Calculated properties

| compound | symmetry | method | remark | result |
|---|---|---|---|---|
| monoclinic scandium indium sulfide ScInS3 | C2/m | DFT-r2SCAN | - | crystallographic density Dx 3.84 g/cm3; energy relative to competing phases 61 meV/atom; cohesive energy 4.48 eV atom⁻¹ |
| tetragonal manganese iron selenide MnFe2Se4 | I-42m | DFT-r2SCAN | - | crystallographic density Dx 4.73 g/cm3; cohesive energy 3.73 eV atom⁻¹ |
| Li5Tm3Mg2N6 | C2 | DFT-r2SCAN | 4f moments left out | magnetic moment per atom 0.00 μB/atom |
| monoclinic magnesium manganese oxide MgMnO2 | C2/c | r²SCAN+U | - | maximum atomic magnetic moment μ_max 4.20 Bohr magnetons; magnetic polarization J 0.00 T; min(E_non-FM) − EFM -61 meV per magnetic atom |